DFT results

Task: estimate the r²SCAN+DMFT at 600 K with a fixed double counting result for LuMn₂Al₄ (No. 139) (double counting: fixed, bands: r2scan, kelvin: 600).
Answer: magnetic ions' share of the states at the poorer edge of the gap by DMFT, taken as 0 if there is no gap or a wide band sets it 0.00 %

Task: estimate the r²SCAN+DMFT at 600 K with a fixed double counting result for CrRh2Pt (P4/mmm) (double counting: fixed, bands: r2scan, kelvin: 600).
Answer: magnetic ions' share of the states at the poorer edge of the gap by DMFT, taken as 0 if there is no gap or a wide band sets it 0.00 %

Q: What does r²SCAN+DMFT at 600 K with a fixed double counting give for Fe2Ni3Si3 (Cmcm) (double counting: fixed, bands: r2scan, kelvin: 600)?
A: The magnetic ions' share of the states at the poorer edge of the gap by DMFT, taken as 0 if there is no gap or a wide band sets it is 0.00 %.

Q: What does PBEsol+DMFT at 600 K give for Ba₃Sc₂V₂As₂O₅ (No. 139) (double counting: following, bands: pbesol, kelvin: 600)?
A: The magnetic ions' share of the states at the poorer edge of the gap by DMFT, taken as 0 if there is no gap or a wide band sets it is 0.00 %.

Task: estimate the r²SCAN+DMFT at 600 K with a fixed double counting result for ScTiCo₂ (No. 225) (double counting: fixed, bands: r2scan, kelvin: 600).
Answer: magnetic ions' share of the states at the poorer edge of the gap by DMFT, taken as 0 if there is no gap or a wide band sets it 0.00 %

Q: What does PBEsol+DMFT at 600 K with U = 8.6 eV give for CuSiO3 (Pmma) (u: 8.6, double counting: following, bands: pbesol, kelvin: 600)?
A: The magnetic ions' share of the states at the poorer edge of the gap by DMFT, taken as 0 if there is no gap or a wide band sets it is 54 %.

Task: estimate the PBEsol+DMFT at 600 K with a fixed double counting result for HfNb₃Fe₈ (No. 156) (double counting: fixed, bands: pbesol, kelvin: 600).
Answer: magnetic ions' share of the states at the poorer edge of the gap by DMFT, taken as 0 if there is no gap or a wide band sets it 0.00 %

Q: What does r²SCAN+DMFT at 600 K with a fixed double counting give for cubic iron germanide (double counting: fixed, bands: r2scan, kelvin: 600)?
A: The magnetic ions' share of the states at the poorer edge of the gap by DMFT, taken as 0 if there is no gap or a wide band sets it is 0.00 %.